DFT results

PdHg2Zn [Pmm2] (+3% biaxial strain in the (001) plane, other dimensions held) was studied in PBEsol (remark: doubtful), where its energy relative to the unstrained structure equals 19.20 meV atom⁻¹.
Within PBEsol, LaGaO3 [Imma, no. 74] (-0.75% biaxial strain parallel to (010)) is found to have an energy relative to the unstrained structure of 1.299 meV atom⁻¹ and an average in-plane stress (σxx + σyy)/2 (tensile > 0) of -2.428 GPa.
Cd3Ga2SnO8 [Cm] (+2.4% biaxial strain in the (001) plane, other dimensions held) was studied in SevenNet-0 (machine-learned potential), where its energy relative to the unstrained structure equals 13.79 meV atom⁻¹ and its average in-plane stress (σxx + σyy)/2 (tensile > 0) equals 6.498 GPa.
MgZnO2 [P3m1] (-1.5% uniaxial strain along [0001]) was studied in vdW-DF-C09, where its energy relative to the unstrained structure equals 0.555 meV atom⁻¹ and its uniaxial stress (tension positive) equals -0.968 GPa.